Computed values

Compound & Case & Method & Remark & Electric quadrupole interaction constant C_Q(⁶⁷Zn) [MHz] \\
\hline
amorphous form of InGaZnO4 & Zn atom (bonded to 4 O; 2.98 Å from the defect) at an O vacancy (charge 0; the missing O was bonded to 1 In, 1 Ga and 1 Zn; nearest metals In at 1.6 Å, Ga at 1.7 Å, Zn at 2.2 Å, Zn at 3.0 Å and Ga at 3.6 Å) & LAK on r2SCAN geometries & such values missed their lab check; a learned potential made the glass & 17.2 \\
a-InZnO (In:Zn = 1:3) & Zn atom (bonded to 3 O and 1 H; to 4 O without the defect; 1.76 Å from the defect) at interstitial H (charge -1; as H on metal; nearest metals Zn at 1.6 Å, Zn at 1.8 Å, In at 2.2 Å, Zn at 2.6 Å and Zn at 3.4 Å) & HSE06 on r2SCAN geometries & such values missed their lab check; a learned potential made the glass; usually not the lowest form at this charge; includes a lasting rearrangement of the glass & 25.1 \\